formula, symmetry, case, functional, remark, result
"Er:ZrO2 in the antipolar Pbca phase, 6.25 cation% Er, with compensating V_O on 1.56% of O sites", -, "clamped to the polar phase's (111) plane at -2% biaxial strain, in its own lowest orientation, one quasi-random Zr30Er2O63 cell", r²SCAN+rVV10, -, volume per cation site 33.27 Å³; mean in-plane stress (tensile positive) -7.6 GPa
alpha-Al2O3, R-3c, "Mg on Al's site next to Y on Al's site, charge +2, spin 3/2, about C1 symmetry, nucleus: Mg with 5 O at 1.89 to 2.41 Å, part of the defect, 2.52 Å from the atom with the most spin", HSE, the isotropic part lacks core polarization, isotropic hyperfine constant a(²⁵Mg) 1.55 MHz; anisotropic ²⁵Mg hyperfine coupling constant b (A∥ = a + 2b) -0.06 MHz
AlH3F* → AlH2F* + H* on Al/Ru-terminated RuAl(110), -, -, rev-vdW-DF2, "this method missed its lab check; the barrier may be too low, as DFT didn't follow the whole path", "E_TS − E_IS, with the adsorbed reactant as initial state 0.07 eV"
CoCp(CO)2 adsorbed on Si-terminated CoSi2(111) precovered with 6.1 I per nm², -, 1.49 nm² cell, optB88-vdW//rev-vdW-DF2, the same calculation in rev-vdW-DF2 missed its lab check on clean surfaces; the search may have missed a lower arrangement of the layer, adsorption energy E_ads (negative = bound) -0.68 eV
amorphous In-Ga oxide (In:Ga = 1:5), -, "60 Ga atoms, defect-free, quenched sample 4", HSE06 on r²SCAN geometries, such values missed their lab check; a learned potential made the glass, average absolute nuclear quadrupole coupling constant C_Q of ⁷¹Ga across all sites 19.3 MHz; magnitude of the ⁷¹Ga quadrupole coupling constant C_Q averaged over the 36 atoms with 4 O nearest neighbors 19.7 MHz; magnitude of the ⁷¹Ga quadrupole coupling constant C_Q averaged over the 23 atoms with 5 O nearest neighbors 19.0 MHz
wurtzite AlN, P63mc, "Si on Al's site next to Si on Al's site, charge 0, C1 but nearly Cs symmetry", HSE06 at r²SCAN's lattice, -, d_min(Si–N) at the defect 1.709 Å; mean bond length d_Si–N over 3 bonds of the defect Si whose shortest bond to N is the longer of the two 1.787 Å
CH2CCH2 adsorbed on Ni-terminated δ-Ni2Si(100) (axes b < a < c) precovered with 7.6 Si per nm², -, 1.05 nm² cell, optB88-vdW//rev-vdW-DF2, the same calculation in rev-vdW-DF2 missed its lab check on clean surfaces, adsorption energy E_ads (negative = bound) -1.92 eV; ΔE_ads relative to the clean surface (positive = weaker adsorption) -0.29 eV
amorphous InGaZnO4 with 6.9 OH per nm², -, "band of the antisymmetric C-H stretch of CH3 bonded to Si (the higher in wavenumber of 2 such; 3 modes per cell) at the reacting site after the step O-H* + O-SiMe2(NMe2)* → (O)2SiMe2* + HNMe2 (earlier: SiMe2(NMe2)2 binds at O-H and loses NMe2 as HNMe2), 1.2 nm² cell", r²SCAN+rVV10, "such values missed their lab check in r2SCAN+rVV10; one small patch, and a learned potential made the glass; the product may have lower forms", intensity-weighted band center in the harmonic approximation 3101 cm-1; anharmonic frequency (Morse estimate) 2974 cm-1; harmonic wavenumber with deuterium substituted for hydrogen 2293 cm-1